Simulation summary

one-shot HSE06 on r2SCAN+rVV10 orbitals and geometries predicts that a free-standing (11-20) film of 6 cation layers cut from α (corundum, R-3c) Ga2O3 (indexed on a 5.0 × 5.0 × 13.4 Å cell, with 2 H2O taken up on each face per 39 Å² cell) (remark: not checked against measurements) has an energy relative to the bulk β (C2/m) phase and free H2O at 0 K of 128.6 meV per cation and an energy of the crystal that it was cut from relative to the bulk β (C2/m) phase of 72.4 meV per cation.